Calculations on titanium incorporated on the aluminum sublattice (site 9 of 9) in Al9 In1 Sb10 (#1) (1-in-18 replacement) with PBEsol+SOC yield a M$_{tot}$ per cell of 1.003 μ_B, a largest local magnetic moment (spin contribution) of 0.824 μ_B and a max. abs. orbital moment on a single atom of 0.032 μ_B.
With r2SCAN meta-GGA, we obtain for Si substituting for As in Cs3Na3As2 (R-3m) (1 in 8) a M$_{tot}$ per cell of 1 μ_B.
Calculations on iron incorporated on the ruthenium sublattice in Co3 Cu2 Ru1 Ti6 (#99) (1-in-4 replacement) with vdW-DF2 (remark: doubtful) yield a M$_{tot}$ per cell of 6.686 μ_B.
With r²SCAN+D3(BJ), we obtain for nitrogen incorporated on the sulfur sublattice (site 3 of 4) in S8 Sn3 Ti1 (#164) (1-in-24 replacement) a M$_{tot}$ per cell of 0.997 μ_B.
With MVS, we obtain for Zr substituting for Al in AgAlTe2 (I-42d) (1 in 10) a M$_{tot}$ per cell of 1.007 μ_B and a largest local magnetic moment (spin contribution) of 0.651 μ_B.
Calculations on Mg substituting for W in scheelite-type BaWO4 (I41/a) (25% Mg) with r2SCAN meta-GGA yield a M$_{tot}$ per cell of 4 μ_B and a largest local magnetic moment (spin contribution) of 0.864 μ_B.
Calculations on copper incorporated on the silicon sublattice in thortveitite-type Sc$_2$Si$_2$O$_7$ (Cu doping level: 25%) with DFT (PBEsol) (remark: doubtful: the moment doesn't fit the electron count, so bands are partly filled on this k-mesh) yield a M$_{tot}$ per cell of 2.5 μ_B and a largest local magnetic moment (spin contribution) of 0.877 μ_B.
With DFT-LDA, we obtain for a neutral missing indium atom (site 1 of 4) in As1 Ga2 In4 P5 (#6) (24-atom host supercell) (remark: doubtful: the moment doesn't fit the electron count, so bands are partly filled on this k-mesh) a M$_{tot}$ per cell of 0.781 μ_B and a largest local magnetic moment (spin contribution) of 0.199 μ_B.